Calculated properties

Compound  Case  Method  Remark  Lowest Hirshfeld spin population on one methoxo ligand  Highest Hirshfeld spin population on one methoxo ligand
gaseous SiI(OMe)3⁻  doublet, anion of: iodotrimethoxysilane  ωB97X-D3(BJ)  the ion is at best metastable  0.04  0.09
gaseous WO2(OMe)2⁻  doublet, anion of: dimethoxodioxotungsten  ωB97X-D3(BJ)  -  0.07  0.08
gaseous Hf(SiH3)(OMe)3⁻  doublet, anion of: trimethoxo(silyl)hafnium  ωB97X-D3(BJ)  the ion is at best metastable  0.03  0.05
gaseous SnH(OMe)3⁻  doublet, anion of: hydridotrimethoxotin  ωB97X-D3(BJ)  -  0.03  0.19
gaseous SiI(OMe)3⁺  doublet, cation of: iodotrimethoxysilane  ωB97X-D3(BJ)  -  0.00  0.06
gaseous SiH2(OMe)2⁺  doublet, cation of: dimethoxysilane  ωB97X-D3(BJ)  -  0.00  0.88
gaseous SiMe(OMe)3⁺  doublet, cation of: trimethoxy(methyl)silane  ωB97X-D3(BJ)  -  0.01  0.50
gaseous HfCp(OMe)3⁺  doublet, cation of: (cyclopentadienyl)trimethoxohafnium  ωB97X-D3(BJ)  -  0.01  0.12
gaseous Si(OH)2(OMe)2⁺  doublet, cation of: dihydroxydimethoxysilane  ωB97X-D3(BJ)  -  0.15  0.83